First-principles data

compound; case; theory; remark; result
N replacing O, plus added H, near the interface of an amorphous SiO2 layer on amorphous InGaZnO4; within non-crystalline InGaZnO4, 1.1 Å from interface no. 2; TASK; "one site in one model; one charge is only metastable; the glass itself may hold the carrier; the passivant doesn't stay bonded at the defect; includes a wider rearrangement of the stack; an unsure charge correction; the same calculation in HSE06 missed its lab check"; thermodynamic charge-state transition energy (+2/+1) measured from the valence band top of amorphous InGaZnO4 -0.32 eV
near-interfacial O_i defect in an a-Al2O3/a-InGaZnO4 stack; 4.1 Å into the amorphous InGaZnO4 from interface 2, bonded to 1 Ga + 1 O + 1 Zn at charge 0, bonded to 1 Al + 2 In + 1 Zn at charge -2; HSE06; "one site in one model; a metastable level; not converged with the cell's size; its depth differs with its charge; this method missed its lab check"; "thermodynamic charge-state transition energy (0/-1) measured from the valence band top of amorphous InGaZnO4 1.77 eV; trap depth below the conduction band of amorphous InGaZnO4, 0/-1 transition 0.86 eV; thermodynamic charge-state transition energy (0/-1) measured from the valence band top of amorphous Al2O3 1.68 eV; trap depth below the conduction band of amorphous Al2O3, 0/-1 transition 3.76 eV"